When PdZr₃Hf₃Sb₂ (space group #189) (under biaxial strain of +1.5% in the (0001) plane) is calculated with OFR2, the volume is 21.4 Å³ per atom.